DFT results

polar orthorhombic (Pca21) ZrO2 with Ti on 12.5% of the cation sites, (111) film at -2% biaxial strain, one quasi-random Zr28Ti4O64 cell; r²SCAN+rVV10; average anion off-centring along the polar direction, relative to the fluorite sites 0.303 Å; mean in-plane stress (tensile positive) -7.7 GPa